Simulation summary

gas-phase ion-pair formation e⁻ + Mg(NHMe)2 → Mg(NHMe)⁻ + NHMe⁺ (rearranged) + e⁻ | r²SCAN-D4//ωB97X-D3(BJ) (remark: not checked against measurements) | Eth (thermochemical, 0 K): 8.10 eV
gas-phase negative ion formation via e⁻ + AsFCl → AsCl + F⁻ | B2GP-PLYP-D3(BJ)//ωB97X-D3(BJ) (remark: not checked against measurements) | Eth (thermochemical, 0 K): 0.97 eV
gas-phase ion-pair process e⁻ + Ga(NCO)3 → Ga(NCO)2⁺ + NCO⁻ + e⁻ | ωB97M-V//ωB97X-D3(BJ) (remark: not checked against measurements) | Eth (thermochemical, 0 K): 8.69 eV
gas-phase dissociative attachment (e + WO2(OH) → OH⁻ + WO2) | r²SCAN-D4//ωB97X-D3(BJ) (remark: not checked against measurements) | Eth (thermochemical, 0 K): 3.73 eV
gas-phase dissociative ionization e⁻ + Y(EtCp)3 → Y(EtCp)2 + EtCp⁺ + 2 e⁻ | B2GP-PLYP-D3(BJ)//ωB97X-D3(BJ) (remark: not checked against measurements; a ground state's spin is unsure) | Eth (thermochemical, 0 K): 12.06 eV
gas-phase dissociative electron attachment e⁻ + GaMe2(hfac) → GaMe(hfac) + CH3⁻, hfac: hexafluoroacetylacetonato | ωB97M-V//ωB97X-D3(BJ) (remark: not checked against measurements) | Eth (thermochemical, 0 K): 2.95 eV
gas-phase dissociative ionization e⁻ + AsMe2(SMe) → AsMe2 + SMe⁺ + 2 e⁻ | CCSD(T)//ωB97X-D3(BJ) (remark: not checked against measurements) | Eth (thermochemical, 0 K): 11.83 eV
gas-phase ion-pair formation e⁻ + YCl2(OiPr) → YCl2⁻ + OiPr⁺ (rearranged) + e⁻ | r²SCAN-D4//ωB97X-D3(BJ) (remark: not checked against measurements) | Eth (thermochemical, 0 K): 9.44 eV